{"compound": "hexagonal gallium(III) nitride", "system": "(Be(Ga) + V(Ga)) complex, charge -1, spin 3/2, about C1 symmetry, nucleus: Ga with 4 N at 1.93 to 1.95 Å, 3.93 Å from the atom with the most spin", "method": "HSE06", "remark": "the isotropic part lacks core polarization", "⁶⁹Ga isotropic hyperfine coupling [MHz]": -32.2, "Ga-69 dipolar hyperfine constant A_dip (A∥ = A_iso + 2A_dip) [MHz]": 0.95}
{"compound": "beta-gallia", "space_group": "C2/m", "system": "(Be(Ga) + Ge(Ga)) complex, charge +1, spin 1/2, on the Ga site with 4 O at a mean 1.84 Å and the Ga site with 4 O at a mean 1.84 Å, about C1 symmetry, nucleus: Ga with 6 O at 1.94 to 2.09 Å, 4.17 Å from the atom with the most spin", "method": "PBEsol on HSE06 geometries", "remark": "the isotropic part lacks core polarization", "⁶⁹Ga isotropic hyperfine coupling [MHz]": -10.6, "Ga-69 dipolar hyperfine constant A_dip (A∥ = A_iso + 2A_dip) [MHz]": 0.23}